Computed values

[HSE06+D3] As1 Rb5 Se4 (space group P21, No. 4): enthalpy of formation = -1.05 eV/atom